Computed values

Q: What does EV93 give for a Co dopant on a Ge site in GeS2 [P42/nmc, #137] (1 in 8) (remark: doubtful: the moment doesn't fit the electron count, so bands are partly filled on this k-mesh)?
A: The calculated energy gap between occupied and unoccupied states is 0.000 eV.

Q: What does r²SCAN give for Be substituting for Ni in 2H-BaNiO3 [P63/mmc] (1 in 6)?
A: The total spin moment per cell is 2 μ_B and the maximum spin magnetic moment on a single atom is 0.584 μ_B.

Task: estimate the HSEsol result for a 2D sheet of RhTeCl [C2/m, #12] (1 layer).
Answer: ionization energy 6.45 eV

Q: What does DD-RSH-CAM give for a neutral Zn-on-Sn antisite in Cu2ZnSnO4 [C2/m] (32-atom cell)?
A: The total spin moment per cell is 2 μ_B and the maximum spin magnetic moment on a single atom is 0.716 μ_B.